Task: estimate the HISS result for the neutral v_{Si} defect (next to 6 Ir and 3 Ti) in trigonal IrSiTi in P31m, #157 (calculated in a cell of 27 atoms) (remark: doubtful: the average over energy may be far from the value at the Fermi level itself, and can even change the other way).
Answer: mean density of states in a window of roughly ±0.4 eV centred on EF 0.372 states/eV per atom

Task: estimate the evGW@r2SCAN result for the neutral Oᵢ defect in monoclinic AlAsIn₂P₂ in Cm, #8 (calculated in a cell of 36 atoms).
Answer: calculated largest gap near EF 1.802 eV and calculated HOMO-LUMO gap 1.802 eV

Q: What does BEEF-vdW give for tetragonal Ir₄Ru in I4/m, #87?
A: The mean density of states in a window of roughly ±0.4 eV centred on EF is 0.949 states/eV per atom.

Task: estimate the HISS result for the (110) surface of Co3Al in Fm-3m (7.9 Å film) (remark: doubtful: it includes the strain energy of another functional's geometry).
Answer: surface energy per unit area 1.68 J/m²

Task: estimate the DFT-r2SCAN result for the neutral v_{Te} defect (8-fold site) in orthorhombic SrTe₂ in Pnma, #62 (Sr-rich limit, 24-atom supercell) (remark: doubtful: the cells may differ in a second way, such as a distortion that only some of them made, so their differences needn't come from the stated change).
Answer: ΔEf -1.23 eV

Task: estimate the DFT (LDA) result for the (11-20) surface of AgInSe2 in P3m1 (8.6 Å film) (remark: doubtful: it includes the strain energy of another functional's geometry).
Answer: surface energy per unit area 0.29 J/m²

Q: What does TASK give for the neutral Ga_{Zn} defect in rhombohedral Al₆Ga₃Zn₂ in R3̄m, #166 (calculated in a cell of 44 atoms)?
A: The mean density of states in a window of roughly ±0.4 eV centred on EF is 0.302 states/eV per atom.

Q: What does DFT-HSE06 give for the neutral P_{Cu} defect in rhombohedral Cu₃FrNa₂P₂ in R3̄m, #166 (pure-element reservoirs, 32-atom supercell) (remark: doubtful: it includes the strain energy of another functional's geometry)?
A: The ΔEf is 2.24 eV.

Task: estimate the BLYP result for monoclinic CdCu₂O₃ in P2/m, #10.
Answer: mean density of states in a window of roughly ±0.4 eV centred on EF 0.352 states/eV per atom

Task: estimate the TASK result for the tetragonal Br₄Cl₂PdRb₂ (101) surface in I4/mmm, #139 (11.8-Å-thick slab).
Answer: ionization potential 6.50 eV

Task: estimate the HSE12s result for orthorhombic As₃BiPd₄ in Imm2, #44.
Answer: calculated bandgap 0.00 eV

Q: What does DFT-PBEsol give for the Sc_{Mo} defect (site 2 of 2) in monoclinic Mo₂O₉Zn₃ in P2₁/m, #11 (substitution level 1/4)?
A: The calculated largest gap near EF is 2.524 eV and the calculated HOMO-LUMO gap is 0.000 eV.